{"formula": "HgCd2S3", "sg": "Cc, no. 9", "case": "antisite sulfur on the cadmium sublattice (S_Cd), on the 4a site, fractional coordinates 0.0, 0.25, 0.5", "xc": "HSE06", "remark": "further charges may be stable", "transition level above valence band (+2/+1) [eV]": 0.16, "transition level below conduction band (+2/+1) [eV]": 1.36, "transition level above valence band (+1/0) [eV]": 0.79, "transition level below conduction band (+1/0) [eV]": 0.74}
{"formula": "In6Se7", "sg": "P2_1/m, no. 11", "case": "phosphorus-on-selenium substitution (P_Se), lattice site 2e (0.24, 0.25, 0.23), growth environment where the defect forms most readily", "xc": "r2SCAN+rVV10 with HSE06 band edges", "formation energy with Fermi level at valence band top (charge +1) [eV]": 1.51, "formation energy with Fermi level at valence band top (charge 0) [eV]": 0.75, "formation energy with Fermi level at valence band top (charge -1) [eV]": 0.76}
{"formula": "normal spinel dimagnesium titanate", "case": "vacancy on the magnesium sublattice (V_Mg)", "xc": "r2SCAN with HSE06 band edges", "emission width at 300 K (electron capture at charge -1) [eV]": 0.70}
{"formula": "magnesium orthotellurate (Mg3TeO6)", "sg": "R-3, no. 148", "xc": "r2SCAN with HSE06 band edges", "remark": "only lower bounds", "n type limit below conduction band [eV]": 0.52}
{"formula": "PbCN2", "sg": "Pnma", "xc": "r2SCAN+rVV10", "layer electron affinity [eV]": 2.15, "layer thickness between outermost nuclei [Å]": 3.19, "layer spacing in the crystal [Å]": 5.86, "shortest contact between layers [Å]": 3.38}
{"formula": "beta-brass (CuZn)", "sg": "Pm-3m", "case": "dilute Ni solute", "xc": "r2SCAN", "remark": "it replaces Cu; with a chemical potential of -0.04 eV for the replaced atom", "heat of solution from its element [eV]": -0.26}
{"formula": "tritin tetraoxide (Sn3O4)", "sg": "P4_2/mbc, no. 135", "case": "vacancy on the tin sublattice (V_Sn), lattice site 8h, frac. coords 0.15 0.17 0, in the growth limit where the defect forms most readily", "xc": "r2SCAN with HSE06 band edges", "remark": "further charges may be stable", "formation energy with Fermi level at valence band top (charge -2) [eV]": 4.66}
{"formula": "Bi2PdZrO6", "sg": "C2", "case": "Pd on Bi's site", "xc": "r2SCAN with HSE06 band edges", "zero phonon line (electron capture at charge -1) [eV]": 1.61, "relaxation energy (electron capture at charge -1) [eV]": 1.20, "mean phonon energy (electron capture at charge -1) [meV]": 30, "lower bound on the Huang Rhys factor (electron capture at charge -1)": 39.6, "classical barrier to nonradiative capture (electron capture at charge -1) [eV]": 0.03}
{"formula": "Zr5Al4", "sg": "P6_3/mcm, no. 193", "case": "single Al ↔ Zr site swap, charge: 0", "xc": "r2SCAN", "energy to exchange two nearby atoms [eV]": 1.40}
{"formula": "BiInTe2", "sg": "R3m, no. 160", "case": "vacancy on the indium sublattice (V_In)", "xc": "HSE06", "remark": "The perfect crystal gains by a distortion that a defect or a carrier set off in another calculation, so it is probably unstable at 0 K, and these numbers are for the undistorted form", "transition level above valence band (0/-1) [eV]": 0.00, "transition level below conduction band (0/-1) [eV]": 0.15}
{"formula": "monoclinic HfO2", "sg": "P21/c", "case": "W on Hf's site", "xc": "r2SCAN", "remark": "some electrons of W_Hf(-3) may be the host's own", "transition level above valence band (-1/-3) [eV]": 4.78}
{"formula": "cubic boron monoarsenide", "case": "vacancy-hydrogen pair (V_As–H_i)", "xc": "r2SCAN", "remark": "v_As–H_i(-1) can rearrange into a lower defect; v_As–H_i can rearrange into a lower defect; v_As(0) can rearrange into a lower defect", "binding energy (positive if they attract) (v_As(0) + H_i(-1) → v_As–H_i(-1)) [eV]": 3.80}